Calculated properties

Task: estimate the r2SCAN result for Ba<sub>5</sub>CAs<sub>2</sub> [I4/m, #87].
Answer: ΔE<sub>f</sub> -0.79 eV/atom

Q: What does r2SCAN give for NiMnTe [F-43m, #216]?
A: The atomic volume is 17.9 Å³ per atom.